DFT results

Q: What does GGA-PBEsol give for interfacial diffusion of Sb at the Rh(111)/α-Al2O3(0001) coincidence interface with Al termination (3:1 heterointerface supercell, azimuthal angle 30°, misfit strain of -2.2% and -2.2% accommodated in Al2O3) (remark: the same calculation in r2SCAN missed its lab check; an idealized interface; the cell's two interfaces act on each other across the thin layer)?
A: The energy of substitutional Sb relative to the lowest-energy Sb configuration there is 0.00 eV and the excess energy of the Sb_Rh–V_Rh defect complex over the most favorable Sb state there is 0.49 eV.